Computed values

Compound; Space group; System; Theory; Remark; Result
reaction Al(Me-amd)(CH3)* → Al(Me-amd)* + CH3* on Al-terminated θ-CuAl2(001); -; Me-amd: N,N'-dimethylacetamidinate; r2SCAN+rVV10//rev-vdW-DF2; this method puts whole depositions too far uphill; reaction energy (each species adsorbed separately) 0.47 eV
W(NtBu)2(NMe2)2 adsorbed on amorphous SiO2 with 4.1 OH per nm²; -; coverage 0.34 × 10¹⁴ cm⁻², molecular state; r2SCAN+rVV10; "one small patch, and a learned potential made the glass; the surface is metastable, as it has a lower form"; "shortest hydrogen bond (O-H···N, from the surface's H to the acceptor) 1.82 Å; largest change in W-N bond length on adsorption 0.032 Å; largest change in C-N bond length on adsorption 0.023 Å"
elementary step Al(CH3)3* + ScI3* → Al(CH3)3I* + ScI2* on Al/Sc-terminated Al3Sc(111); -; -; harmonic transition-state theory on rev-vdW-DF2; "this method missed its lab check on barriers; an adsorbate has partly split; the saddle is only one stage's, and another may be higher; a lower minimum than the products' lies just after the saddle; DFT didn't follow the whole path"; log10 of the backward rate constant in s⁻¹ (300 °C, per site at unit coverages) 13.1
oxygen vacancy (V_O) close to the interface between amorphous SiO2 and amorphous InGaZnO4; -; site in the amorphous InGaZnO4 film, 5.4 Å off interface 1, bonds to 2 gallium, 1 indium and 1 zinc; HISS; "one site in one model; shallow levels aren't counted; a lower structure may be missing"; stable charge across the gap of amorphous InGaZnO4 2 e
Si(100)-(2×1) surface with all dimers doubly occupied by Cl (one per dimer atom); -; recoil ejection of Cl from the surface, kick 25° from the outward normal at a random open azimuth to the Cl atom, which has 1 Cl-Si bond to the surface and is outermost, 1.18 nm² cell at 0 K; HSE06 on r2SCAN geometries; the same calculation in r2SCAN missed its lab check on differences between elements' cohesive energies; frozen-atom removal energy (to take neutral Cl far away with every atom frozen) 4.06 eV
CHCHCHC/Ir(211); -; -; optB88-vdW//rev-vdW-DF2; the same calculation in rev-vdW-DF2 missed its lab check; formation energy (against CH4(g) and H2(g)) 3.19 eV
gas-phase reaction VF4 + NH3 → VF3(NH2) + HF; -; -; ωB97M(2)//PBE0-D3(BJ); not checked against measurements; reaction enthalpy at 298 K 43.9 kJ/mol
decomposition of chemisorbed or physisorbed TiBr3 to surface-bound TiBr2 and Br on N/Ti-terminated TiN(100); -; -; r2SCAN+rVV10//rev-vdW-DF2; the same calculation in rev-vdW-DF2 missed its lab check; activation barrier from the adsorbed reactant 0.75 eV
decomposition of surface-bound BHBr2 to surface-bound BBr2 and hydrogen adatom on Mo(110); -; -; harmonic transition-state theory on r2SCAN+rVV10//rev-vdW-DF2; "the same calculation in rev-vdW-DF2 missed its lab check on barriers; only an estimate, as no saddle converged; a reactant or product has no intact minimum; further bonds break past the saddle"; "log10 of the forward rate constant in s⁻¹ (200 °C) 8.8; log10 of the forward rate constant in s⁻¹ (300 °C) 9.6; log10 of the forward rate constant in s⁻¹ (400 °C) 10.3; log10 of the reaction probability per collision from the gas (300 °C) 0.0"
molybdenum cluster (n = 5) on a bare MgO(100) substrate; -; minimum-energy surface-parallel geometry; r2SCAN+rVV10; the flat form isn't level; "shortest Mo-Mo distance within the cluster 2.05 Å; shortest distance to a surface O atom 2.05 Å; net Bader charge on the cluster -0.25 e; net Hirshfeld spin moment on the cluster 0.0 μB; adhesion energy against the free cluster frozen in this shape (positive if bound) 4.82 eV"
the reaction Ru(EtCp)(dmpd)* → Ru(dmpd)* + (EtCp)* on Ru(0001) precovered with 10.1 H per nm²; -; 1.59 nm² cell, dmpd: 2,4-dimethylpentadienyl; r2SCAN+rVV10//rev-vdW-DF2; "the same calculation in rev-vdW-DF2 missed its lab check on clean surfaces' barriers; the layer rearranges into a higher form than its reference, and a lower one may exist; the search may have missed a lower arrangement of the layer; DFT didn't follow the whole path; the saddle is mainly another motion than the bond's breaking; the clean surface's value is doubtful"; energy of the transition state less that on the clean surface, both relative to the gas 0.89 eV
amorphous InGaZnO4 surface bearing 6.9 OH groups per nm²; -; "reaction [C4H9S]* + Ru(tmm)(CO)3 → [C4H9S]Ru(tmm)(CO)2* + CO (Ru(tmm)(CO)3 = tricarbonyl(trimethylenemethane)ruthenium) at a full inhibitor layer of butanethiol (bound by BuSH + OH* → C4H9S* + H2O; 5.2 per nm²), slab cell with a surface area of 1.16 nm²"; rev-vdW-DF2//r2SCAN+rVV10; "not checked against measurements; one patch of a glass that a learned potential made; the slab has a lower form"; "reaction energy (from the separated reactants to the adsorbed products) 2.61 eV; reaction energy (from the separated reactants to the separated products) 2.30 eV"
amorphous Ta2O5 surface bearing 4.7 OH groups per nm²; -; "HfCl4 adsorbed on a full inhibitor layer of acetylacetone (enol) (bound by Hacac + OH* → C5H7O2* + H2O; 3.1 per nm²), less one molecule per cell,, 1.27 nm² periodic slab, gas held at 10 Pa"; transition-state theory on optB88-vdW//r2SCAN+rVV10; "not checked against measurements; one patch of a glass that a learned potential made; the slab has a lower form; with estimated vibrations"; log10 of the equilibrium fractional coverage by the intact molecule, ignoring reactions (250 °C) 0.0
BCl3 adsorbed on amorphous Al2O3 with 7.2 F per nm²; -; coverage 0.90 per nm², reacted: split into BCl2 (on O) and Cl (on Al), 1 B-Cl bond opened; rev-vdW-DF2//r2SCAN+rVV10; "not checked against measurements; one small patch, and a learned potential made the glass; the surface is metastable, as it has a lower form; other products may be lower"; reactive adsorption energy from the gas (negative if exothermic) -1.87 eV
Sn-doped anatase TiO2 (4 Sn replacing Ti per 8 f.u.); -; one SQS supercell relaxed to zero stress, P2221 symmetry, parent anatase axes, a ≤ b; r2SCAN+rVV10; not checked against measurements; "lattice constant a 3.867 Å; lattice constant b 3.867 Å; lattice constant c 10.014 Å; volume per formula unit 37.45 Å³"
isolated neutral Cr–Hg diatomic system; -; lowest electronic state found, head-on collision, vs. center-of-mass energy; scalar-relativistic r2SCAN; not checked against measurements; "distance of closest approach (at 1000 eV) 0.651 Å; distance of closest approach (at 3000 eV) 0.4683 Å"
a 6-atom Bi cluster on bare monoclinic HfO2(-111); -; unreacted with the surface; r2SCAN+rVV10; "this method missed its lab check; the flat form isn't level"; energy of the heaped or upright form less the flat-lying form -1.26 eV
wurtzite AlN; P63mc; Os on Al's site, in its lowest form at each charge; DD-r2SCAN; not checked against measurements; "lowest principal value of the elastic dipole (positive if it expands the crystal) (charge -1, Fermi level at the valence band top) -5.1 eV; middle principal value of the elastic dipole (positive if it expands the crystal) (charge -1, Fermi level at the valence band top) 17.4 eV; highest principal value of the elastic dipole (positive if it expands the crystal) (charge -1, Fermi level at the valence band top) 17.4 eV"
amorphous organosilicate dielectric (SiCOH) containing one -CH3 group per silicon atom (simulated as Si22C22O33H66); -; reaction Si-O + H2 → Si-H + H-O of one molecule with one Si-O bond, at a typical Si–O–Si linkage of 149°, breaking bond 1.64 Å, target Si bonded to 2 O and 2 C, leaving O to 2 Si; transition-state theory on r2SCAN+rVV10; "not checked against measurements; the glass is a bond-switching model; no tunnelling or back reaction"; "log10 of the prefactor in s⁻¹ (including the zero-point term, 25 °C) 11.0; log10 of the rate constant in s⁻¹ (once the molecule is beside the bond, 400 °C) -9.2; log10 of the rate per bond in s⁻¹ (in equilibrium with the gas at 1 bar, 400 °C) -14.0; log10 of the prefactor in s⁻¹ (including the zero-point term, 400 °C) 10.8; log10 of the rate constant in s⁻¹ (once the molecule is beside the bond, 900 °C) -0.9; log10 of the rate per bond in s⁻¹ (in equilibrium with the gas at 1 bar, 900 °C) -5.1"
a-InGaZnO (In:Ga:Zn = 3:1:2); -; "O atom (bonded to 2 In and 1 Ga; 3.13 Å from the defect) at an O vacancy holding one H (charge +1; as H on metal; the missing O was bonded to 2 In and 2 Zn; nearest metals Zn at 1.8 Å, In at 2.1 Å, In at 2.5 Å, Zn at 2.6 Å and In at 3.1 Å)"; r2SCAN meta-GGA; "not checked against measurements; a learned potential made the glass; without the cell's charged background, about 0.2 eV higher per unit of positive charge; with the core hole its sign may differ"; "initial-state O 1s binding-energy shift (relative to its element's mean in the defect-free film) -0.31 eV; initial-state O 1s binding-energy shift (relative to the same atom without the defect) -0.05 eV"
unsupported (101) nanosheet comprising 5 cationic layers of orthorhombic Pbcn-Hf0.5Zr0.5O2; -; indices defined for lattice constants 4.9, 5.7, 5.2 Å, hafnium and zirconium occupying alternate planes, nothing adsorbed; r2SCAN+rVV10; "not checked against measurements; it may have no barrier to the lower form; only metastable"; "mean bond length of O bound to 2 cations (at the face with the higher vacuum level) 2.02 Å; mean Bader charge of O bound to 2 cations (at the face with the higher vacuum level) -1.26 e; mean bond length of O bound to 3 cations (at the face with the higher vacuum level) 2.14 Å; mean Bader charge of O bound to 3 cations (at the face with the higher vacuum level) -1.32 e"
amorphous In-Ga-Zn oxide (In:Ga:Zn = 2:3:1); -; "O atom (neighbours In at 2.11 Å (which has 5 O), Ga at 2.14 Å (5 O), In at 2.20 Å (6 O), In at 2.36 Å (4 O); 3.3 Å from the defect) at an O vacancy holding one H (charge 0; as H on metal; the missing O was bonded to 1 In and 2 Ga; nearest metals In at 1.8 Å, Ga at 1.9 Å, Ga at 2.4 Å, Zn at 2.8 Å and In at 3.0 Å)"; r2SCAN meta-GGA; "not checked against measurements; a learned potential made the glass; this form is never the stable one in HSE06"; "isotropic ¹⁷O hyperfine coupling -70.0 MHz; principal ¹⁷O hyperfine value (smallest in size) -57.5 MHz; principal ¹⁷O hyperfine value (middle in size) -57.8 MHz; principal ¹⁷O hyperfine value (largest in size) -94.8 MHz"
dissociation of adsorbed cyclo[CH(SiH3)CHCHCHCH] into adsorbed Cp and adsorbed SiH3 on Si-terminated C54-TiSi2(111); -; -; RPBE//rev-vdW-DF2; -; energy of the transition state relative to the gas-phase reactant 0.85 eV
bcc W(100) with 8.1 × 10¹⁴ atoms/cm² of randomly deposited C after a post-deposition anneal; -; averaged over 2 independent structures, in-plane cell area 161 Å²; r2SCAN meta-GGA; "not checked against measurements; the bare face reconstructs in this cell"; "fraction of reflected electrons that keep their in-plane wavevector 0.41; fraction of electrons reflected into another band 0.39"